| Formula | Case | Functional | Effective coordination number around N | Mean bond length around N [Å] |
|---|---|---|---|---|
| wurtzite AlN with Mg on 16.7% of the cation sites and Hf on 16.7% of the cation sites | (0001) film at -3% biaxial strain, one quasi-random Al32Mg8Hf8N48 cell | r2SCAN+rVV10 | 3.8 | 1.917 |